DFT results

- C (Fd-3m), Hg on C's site, charge 0, spin 1, about C2v symmetry, nucleus: C with 4 C at 1.53 to 1.58 Å, 3.8 Å from the atom with the most spin, mean of 2 alike: PBEsol on HSE06 geometries isotropic ¹³C hyperfine coupling constant 5.79 MHz, ¹³C anisotropic hyperfine parameter b (A∥ = a + 2b) 0.54 MHz, net spin within the atom's Voronoi cell 0.010 electrons
- 4H-SiC, Mg replacing Si adjacent to antisite C on the Si sublattice (MgSi–CSi), 4H polytype, charge 0, spin 1, on the hexagonal site of Si and the quasi-cubic site of Si, about C1 symmetry, nucleus: C with 3 Si at 1.82 to 1.83 Å and 1 Mg at 2.09 Å, 3.12 Å from the atom with the most spin: HSE06 (remark: the ground state is unsure) isotropic ¹³C hyperfine coupling constant 7.59 MHz, ¹³C anisotropic hyperfine parameter b (A∥ = a + 2b) 7.50 MHz, net spin within the atom's Voronoi cell 0.151 electrons, N_s↑ − N_s↓ in the atom's PAW sphere 0.005 electrons, p-orbital spin population in the atom's PAW sphere 0.086 electrons